DFT results

* rhombohedral As1 C1 Ti2 (space group R-3m, rhombohedral): r2SCAN mean density of states in a window of roughly ±0.4 eV centred on E_F 0.541 states/eV per atom
* tetragonal Ir5 Ru4 V4 (space group I4/m, tetragonal): PBEsol volume per atom 14 Å³/atom
* orthorhombic In1 N3 Sc2 (space group Pmmm, orthorhombic), point defect Va_In^0, 24-atom cell: PBEsol (remark: doubtful: the moment doesn't fit the electron count, so bands are partly filled on this k-mesh) total magnetization of the cell 2.121 Bohr magnetons, maximum local spin moment 0.360 Bohr magnetons
* tetragonal ordered Ta2W0.5Mo2.5 (space group P4/mmm, tetragonal): EAM (force field) G_VRH 96.34 GPa, E_VRH 254.1 GPa, C11 346.5 GPa, C12 177.3 GPa, C13 177.3 GPa, C33 344.6 GPa
* Hf2ZrS3Se3 (space group P31m), sheet, 3 layers: r2SCAN electron effective mass m* 0.45 m0
* orthorhombic Ba1 Ge2 (space group Pnma, orthorhombic), point defect Sr_Ba (9-fold site), 1 in 16: PBEsol substitution energy 0.1 eV
* suredaite (PbSnS3): HSE06 calculated electronic band gap 1.5 eV [experiment: band gap = 1.05 eV (orthorhombic)]
* monoclinic ordered Hf0.5Zr1.5TaWSi2 (space group Pm, monoclinic): PBEsol volume per atom 17 Å³/atom
* tetragonal Ag2 Be1 Se4 Si1 (space group I-4, tetragonal): PBEsol C13 55.61 GPa, C33 75.84 GPa, C44 21.24 GPa, Poisson's ratio ν_H in the Hill approximation 0.362
* Pd3Bi2S2 (space group I213), neutral Pd vacancy, 28-atom cell, from the pure elements: PBEsol E_f 1.1 eV
* FeGe2 (space group I4/mcm), As substituting for Ge, 1 in 16: r2SCAN+rVV10 mean density of states in a window of roughly ±0.4 eV centred on E_F 0.412 states/eV per atom, spin polarization ratio near the Fermi energy -6.28 %, total magnetization of the cell 13.35 Bohr magnetons, maximum local spin moment 2.010 Bohr magnetons
* Hf1 O4 Sn1, (001) slab, about 10 Å thick (on the ordered crystal's own axes), with Se for the outermost O: GAM electron affinity χ 5.9 eV
* monoclinic ordered GeS0.4Se0.4Te0.2 (space group Cm, monoclinic), point defect Va_Ge^0 (next to 1 S, 3 Se and 2 Te), 30-atom cell, from the pure elements: HSE06 (remark: doubtful: it includes the strain energy of another functional's geometry) E_f 0.1 eV
* Sc3Au2Al3Zn (space group Cm): r2SCAN+SOC volume per atom 18 Å³/atom
* monoclinic O8 Pt1 S2 (space group C2/m, monoclinic), point defect Cu_i^0, 33-atom cell, from the pure elements: r2SCAN+D3(BJ) E_f -0.4 eV
* monoclinic Cr2 O8 Rb1 Sc1 (space group C2/m, monoclinic), point defect F_O (site 1 of 3), 1 in 24: r2SCAN+rVV10 (remark: doubtful: it includes the strain energy of another functional's geometry) substitution energy -0.8 eV